DFT results

Q: What does r2SCAN+rVV10 give for the reaction C=C + NH3 → C(NH2)-CH of one molecule with one C=C bond in hydrogenated amorphous carbon (a-C:H, 36 at.% H, C96H54 cell) (at one 1.36 Å bond picked for a low transition state, with the attacked C bonded to 3 C, and the double bond's other C to 3 C at angles of 117° and 124° to the bond, in the product) (remark: the glass is a bond-switching model)?
A: The distance from the attacked C to the double bond's other C is 1.57 Å, the distance from the attacked C to the molecule's N is 1.47 Å, the distance from the molecule's N to the transferred H is 2.19 Å and the distance from the double bond's other C to the transferred H is 1.10 Å.